r2SCAN run on MnCd₃Te₄ (R3m), alternating spin-up and spin-down (101̄0) planes finished: density = 5.449 g cm⁻³, mean nearest-neighbor separation = 2.799 Å
r2SCAN-L run on NbSiC₂ (R3m) finished: formation energy = 0.05 eV/atom
r2SCAN run on GeSn₁₁ (P31m), +1.5% [0001]/[11̄00] shear strain finished: calculated energy gap = 0.00 eV
r2SCAN run on PbCa₂Ba (Cmcm) finished: density = 4.336 g cm⁻³, mean nearest-neighbor separation = 3.390 Å, length of lattice vector a = 5.230 Å, cell length b = 13.65 Å, lattice parameter c = 9.116 Å, ⟨d⟩ from the Pb site to its 6 NNs = 3.289 Å
HSE06 run on Pt₄PdCo₂ (I4mm) finished: calculated energy gap = 0.00 eV
PBEsol run on PdNi₃Co₄ (P6̄m2) finished: length of lattice vector a = 4.998 Å, lattice parameter c = 4.059 Å, density = 9.800 g cm⁻³, mean nearest-neighbor separation = 2.452 Å
PBEsol run on Mg₄Ir₃ (R3̄m) finished: calculated energy gap = 0.00 eV
r2SCAN run on LiAlSnPbO6 (R3) finished: electron effective mass = 0.33 m₀